polar orthorhombic (Pca21) Hf0.5Zr0.5O2 with Mg on 6.25% of the cation sites and Ta on 12.5% of the cation sites, stress-free, one quasi-random Hf13Zr13Ta4Mg2O64 cell, single domain, axis 1 the long one and 3 along the polarization as counted from fluorite; HSE06 hybrid DFT (remark: not checked against measurements); stiffness tensor element c11: 311 GPa; stiffness tensor element c22: 393 GPa; stiffness tensor element c33: 388 GPa; stiffness tensor element c23: 123 GPa; stiffness tensor element c13: 79 GPa; stiffness tensor element c12: 118 GPa
amorphous gallium zinc oxide with an atomic Ga:Zn ratio of 2:1, O atom (bonded to 1 Ga and 2 Zn; 2.39 Å from the defect) at interstitial H (charge -1; as H on metal; nearest metals Ga at 1.7 Å, Ga at 1.8 Å, Zn at 2.7 Å, Zn at 3.0 Å and Ga at 3.1 Å); r2SCAN meta-GGA (remark: not checked against measurements; a learned potential made the glass; usually not the lowest form at this charge; without the cell's charged background, about 0.2 eV higher per unit of positive charge; with the core hole its sign may differ); initial-state O 1s core-level shift (CLS) from the mean O binding energy in the defect-free film: -0.63 eV; initial-state contribution to the O 1s binding energy shift, referenced to the same atom with no defect present: -0.48 eV
RuTi in Pm-3m, #221, N interstitial defect (N(i)), most stable position, N coordination: 2 Ru + 4 Ti, N precursor: NH3, by-product: H2; r2SCAN meta-GGA (remark: not checked against measurements); solution energy without ZPE correction: 0.78 eV; solution energy E_sol including zero-point energy: 0.36 eV
m-HfO2(001), bare and reconstructed, then with O replaced by 2 F at 0.9 per nm², recoil ejection of HfF from the surface, HfF kicked as a unit along the outward surface normal, shared ligands included, bound by 6 Hf-O and 1 F-Hf bonds, Hf 1.42 Å below the topmost atom, 1.06 nm² supercell, T = 0 K; r²SCAN molecular dynamics (remark: not checked against measurements; it passes close to another atom; the threshold for a recoil of one of its atoms alone could be quite different); recoil ejection threshold for Hf leaving as HfFO2: 23.5 eV